DFT results

RaGa2Br6 (R3, No. 146) by rev-vdW-DF2 -> calculated minimum direct band gap 3.046 eV
Cs2LuAgCl6 (Fm-3m, No. 225) by DFT-r2SCAN -> a 10.63 angstrom; vs experiment: a = 10.626 Å (elpasolite (cubic K2NaAlF6 type), powder X-ray diffraction)
YCo3 (C2/m, No. 12), V_Co^{0} center (site 1 of 3), Y-rich environment, 36 atoms per supercell by PET-OMat-S (machine-learned potential) -> E_f 1.35 eV
2H-WSe2 (P63/mmc) by r2SCAN+D3(BJ) -> calculated largest eigenvalue gap in the neighborhood of the Fermi level 1.119 eV, calculated electronic gap between occupied and empty levels 1.119 eV; vs experiment: band gap = 1.22 eV (indirect)
CoAsO4 (C2/m, No. 12), two-dimensional crystal, thickness of 2 layers by sX-LDA -> ionisation energy 10.32 eV
BeZnS2 (Pmn21) by sX-LDA (remark: doubtful) -> hole effective mass m_h* harmonically averaged over directions 0.735 mₑ
AgCuAu2Sn2 (Immm, No. 71) by PET-OMat-S (machine-learned potential) -> ΔH_f -0.10 eV/atom
In3Al6B2C (C2/m, No. 12) by DFT-PBEsol -> average DOS within approximately ±0.4 eV of the Fermi level 0.322 states/eV per atom, isotropic shear modulus μ (Hill approximation) 29.60 GPa, isotropic Young's modulus in the Voigt–Reuss–Hill (VRH) scheme 77.71 GPa, Poisson's ratio (Voigt–Reuss–Hill average) 0.313, isotropic aggregate V_P 5.000 km/s, transverse sound velocity v_t of the polycrystalline aggregate 2.610 km/s
Ba2NiB2O6 (C2/m) by SevenNet-l3i5 (machine-learned potential) -> bulk modulus B_0 70 GPa
famatinite Cu3SbS4, Pd_Sb center, 1 out of 4 by SOGGA11 (remark: doubtful: it includes the strain energy of another functional's geometry) -> substitution energy 0.17 eV
La6ZnIn5 (Cmmm), (100) surface, 8.2 Å film by AM05 -> calculated E_g 0.00 eV
Mg2Zn3Se4Te (R3m, No. 160), (11-20) face, t_film = 4.1 Å by WC -> ionisation energy 5.84 eV
La3Ir8In (R3m, No. 160), Sn_In center, 1 out of 4 by DFT-PBEsol -> substitution energy -0.01 eV
RuFeIr4 (Pmmm, No. 47) by DFT-r2SCAN -> average DOS within approximately ±0.2 eV of the Fermi level 0.900 states/eV per atom, spin polarization around the Fermi energy -3.83 %, max. atomic spin moment m_s 2.934 Bohr magnetons
Ru4FeIr4 (I4/mmm, No. 139), (100) face, t_film = 8.0 Å by DFT-r2SCAN -> E_vac − E_F 4.60 eV
Lu3NiGa2In3 (P-62m, No. 189) by DFT-r2SCAN -> ΔH_f -0.63 eV/atom
Ca3Ni2Sn4 (C2/m), (010) surface, 9.1 Å film by DFT-HSE06 -> average DOS within approximately ±0.2 eV of the Fermi level 0.445 states/eV per atom
NbPtCu, thin film exposing the (11-20) face, ca. 9 Å thick, outermost copper exchanged for lithium by DFT-r2SCAN -> E_vac − E_F 4.33 eV
Ti4GaAlN2 (P-6m2), neutral Al-on-Ti antisite (site 2 of 2), 32-atom cell by DFT-PBEsol -> average DOS within approximately ±0.4 eV of the Fermi level 0.420 states/eV per atom
BaIrSbO6 (P312), neutral H interstitial, 27-atom cell, from the pure elements by DFT-HSE06 (remark: doubtful: it includes the strain energy of another functional's geometry) -> E_f -0.93 eV
Cd8S3Se3Te2 (Pm, No. 6), V_Se^{0} center (site 1 of 2), 32 atoms per supercell by DFT-r2SCAN -> mean radial shift ⟨Δr⟩ of the defect's first neighbours (negative if inward) -0.295 angstrom, maximum host-atom displacement Δr_max 0.796 angstrom
Cu2SiSSe2 (Cmc21) by DFT-PBEsol -> ΔH_f -0.33 eV/atom
orthorhombic lanthanum disulfide, (100) face, t_film = 4.0 Å by HISS (remark: doubtful: the cells may differ in a second way, such as a distortion that only some of them made, so their differences needn't come from the stated change) -> calculated E_g 4.35 eV
ZnTiN2 (Pna21) by DFT-HSE06 -> calculated E_g 3.59 eV